Calculated properties

Within r2SCAN + Landauer transport, the bcc Mo(110) / P-3m1 Pt2Al3(11-20) junction (listed bottom to top, common cell with 11:2 surface unit cells, peak strain 0.6%, successive crystals' close-packed directions rotated 9°) (remark: this method missed its lab check on sharp joins of pure metals; an idealized interface) is found to have a resistance–area product (RA) of 2.35 fΩ m², a mean probability of electron backscattering into the lower Mo for incidence from that side of 77.5 %, a mean reflection probability, electrons incident from upper Pt₂Al₃ of 45.1 % and an area-normalized Landauer conductance of 0.2613 ×10¹⁵ S/m².
[WO₂(C₂H₄O₂)₂(OH)₂] dissolved in water (distorted octahedral, singlet, ligand bound by 2 carboxyl O, protonated at carboxyl O ×2; ligand, in any protonation state: acetate) was studied in ωB97M-V/SMD//B3LYP-D4 with no outer waters, where its W–O(carboxyl) Wiberg bond index equals 0.23, its lowest W–oxo Wiberg bond index equals 1.69, its largest Wiberg bond order between W and an oxo ligand equals 1.71, its minimum W–OH Wiberg bond order equals 0.64 and its WBI_max(W–OH) equals 0.68.
Within DD-PBE0 on HSE06 geometries, the C-vacancy pair (C_Si–V_Si) in diamond cubic Si (space group Fd3̄m, #227) (charge +1, spin 1/2, about C3v symmetry, nucleus: Si with 4 Si at 2.35 to 2.38 Å, 3.4 Å from the atom with the most spin, mean of 3 alike) (remark: sensitive to the k-mesh; the isotropic part lacks core polarization) is found to have an isotropic ²⁹Si hyperfine parameter A_iso of -27.3 MHz and a ²⁹Si dipolar hyperfine coupling T (A∥ = a_iso + 2T) of -6.56 MHz.
An O atom (neighbours Ga at 1.84 Å (which has 5 O), In at 2.10 Å (5 O), In at 2.14 Å (6 O)) in amorphous indium gallium oxide with an atomic In:Ga ratio of 1:1 (non-defective cell, melt-quench realization 2, spectrum broadened by 1 eV, photon energies calibrated using the experimental ZnO peak) was studied in r2SCAN with a full core hole (remark: such values missed their lab check; a learned potential made the glass), where its E_onset (O K-edge, σ = 0.25 Mb) equals 532.15 eV, its centre of gravity of the oxygen K-edge X-ray absorption spectrum over 528–548 eV equals 538.36 eV, its position of the 1st of 3 absorption peaks at the O K edge equals 534.1 eV, its position of the 2nd of 3 oxygen K-edge absorption peaks equals 537.8 eV and its O K-edge XANES peak position (peak 3 of 3) equals 544.9 eV.
the gas-phase reaction AlMe2(NHiPr) → AlHMe2 + HN=CMe2 was studied in PBE0-D3(BJ), where its absolute value of the TS imaginary frequency equals 471 cm⁻¹, its length of the C-H bond being cleaved at the first-order saddle point equals 1.838 Å, its length of the Al-N bond being cleaved at the first-order saddle point equals 1.981 Å and its d(Al-H) of the forming bond in the transition state equals 1.689 Å.
one F atom replacing one O atom in amorphous In-Ga-Zn oxide (In:Ga:Zn atomic ratio 2:1:2) (O site, first shell in the undefected cell: 2 Zn at 1.93, 1.93 Å + 2 In at 2.16, 2.22 Å) was studied in r2SCAN meta-GGA (remark: a learned potential made the glass; not checked against measurements; one site in one model; in a larger cell the conduction band may take its electrons; includes a lasting rearrangement of the glass), where its trap depth E_c − E_t (+/-) equals -1.07 eV.
the removal of one chlorine atom from an isolated MoOClI molecule to leave MoOI was studied in B2GP-PLYP-D3(BJ)//ωB97X-D3(BJ) (remark: not checked against measurements), where its bond strength (BDE, 0 K) equals 4.51 eV.
Within harmonic transition-state theory on optB88-vdW//rev-vdW-DF2, the reaction IrCl(CO)3* + O* → IrCl(CO)2* + CO2* on Ir(111) (remark: the same calculation in rev-vdW-DF2 missed its lab check on barriers; the saddle is only one stage's, and another may be higher; DFT didn't follow the whole path) is found to have a common logarithm of the rate constant of the forward reaction in s⁻¹ per site, at 200 °C and unit coverages of 0.1, a common logarithm of the rate constant of the forward reaction in s⁻¹ per site, at 300 °C and unit coverages of 2.3, a common logarithm of the rate constant of the forward reaction in s⁻¹ per site, at 400 °C and unit coverages of 3.8 and a common logarithm of the rate constant of the back reaction in s⁻¹ per site, at 300 °C and unit coverages of 1.6.
The reaction MoCl5 → MoCl4* + Cl* at a full inhibitor layer of aniline (bound by aniline + OH* → C6H6N* + H2O; 2.3 per nm²), less one molecule per cell, on hydroxylated (1̄11) surface of monoclinic ZrO₂, with 4.5 bridging OH groups per nm² (1.33 nm² slab cell, gas phase at 10 Pa) was studied in transition-state theory on HSE06-D3(BJ)//r2SCAN+rVV10 (remark: not checked against measurements; with estimated vibrations), where its common logarithm of the forward reaction rate coefficient (per second, from the adsorbed state) at 400 °C equals 9.6.
A C atom (in C5H10O2; bonded to 3 H and C; one of 3 alike) of reacted tBuCOOH (turned into C6H13O2 (with CH3 from the slab, on Si)) on α-cristobalite SiO₂(101) surface with 2.4 OSi(CH3)3 and 2.4 OH groups per nm² (θ = 0.61 nm⁻²) was studied in PBEsol ΔSCF on r2SCAN+rVV10 geometries (remark: not checked against measurements; one of several forms of this termination; other products may be lower), where its core-level C 1s binding-energy shift (relative to C bonded to 3 H and C in gaseous tBuCOOH) equals -0.87 eV.
Within ωB97M-V//ωB97X-D3(BJ), gaseous Ru(OAc)3 (name: tris(acetato)ruthenium) (remark: not checked against measurements; far from the other functionals) is found to have an ionisation energy (vertical) of 8.57 eV.
the gas-phase reaction Sn(acnac)2 → Sn(acnac) + acnac (acnac: 4-methylamino-3-penten-2-onato) was studied in a collision-limit estimate on ωB97M-V//PBE0-D3(BJ) (remark: not checked against measurements), where its log10 k_∞ (s⁻¹), upper bound, 200 °C equals -14.0, its log10 k_∞ (s⁻¹), upper bound, 300 °C equals -7.8 and its log10 k_∞ (s⁻¹), upper bound, 400 °C equals -3.4.